| Compound | System | Method | Remark | E_bind of Cl (isolated-atom reference, positive = stable against loss of the atom), same charge +2 with and without the atom [eV] | E_bind of Cl (isolated-atom reference, positive = stable against loss of the atom), same charge +1 with and without the atom [eV] | E_b vs. free Cl atom (E_F = E_v + E_g/2 in Al₀.₂₅Ga₀.₇₅N, > 0 if bound) [eV] | Cl binding energy E_b (free-atom reference, positive if bound, E_F at the Al₀.₂₅Ga₀.₇₅N CBM) [eV] |
|---|---|---|---|---|---|---|---|
| nitrogen vacancy with an added chlorine atom near the interface of Al₂O₃ deposited on Al₀.₂₅Ga₀.₇₅N(0001) | depth 1.5 Å in the Al₀.₂₅Ga₀.₇₅N, Ga-polar (0001) face against Al₂O₃, interface 1 | DFT-HSE06 | one site in one model; the defect moves or rebonds away from this site; not checked against measurements | 2.21 | 0.29 | 1.92 | 0.70 |